DFT results

DFT-HSE06 predicts that KRbZnSnTe4 [I222] (remark: doubtful: it includes the strain energy of another functional's geometry) has a mixing enthalpy with respect to I-42m Rb2ZnSnTe4 and I-42m K2ZnSnTe4 of 1.990 meV atom⁻¹.